Computed values

Q: What does PBEsol give for Mg6Pd2AlGa (space group Pmm2) (uniaxial [010] strain of -0.5%) (remark: doubtful)?
A: The energy relative to the unstrained cell is 0.203 meV/atom.

Q: What does r2SCAN give for Na3NbO8 (space group I-42m) (remark: doubtful: two programs disagree under PBEsol)?
A: The birefringence (extraordinary less ordinary index) is 0.050.

Q: What does optPBE-vdW give for CuIrBr6 (space group C2/m) (remark: doubtful: it includes the strain energy of another functional's geometry)?
A: The formation energy is -0.51 eV/atom.

Task: estimate the SevenNet-0 (machine-learned potential) result for RuIrAg3Al5 (space group Cm).
Answer: volume 17.2 Å³/atom

Task: estimate the MACE-MPA-0 (machine-learned potential) result for Co2PtIr2Al3 (space group Pmm2).
Answer: formation energy -0.48 eV/atom

Q: What does HSE12s give for In2AlPAs2 (space group P3m1)?
A: The electron effective mass is 0.09 m_e.

Q: What does PBEsol give for Pd4Ag (space group R-3m) (-2% uniaxial strain along [11-20])?
A: The calculated band gap is 0.00 eV.

Q: What does r2SCAN give for In2Ga5P7 (space group R3m) (uniaxial [0001] strain of +4.5%)?
A: The mean transverse strain is -0.772 %.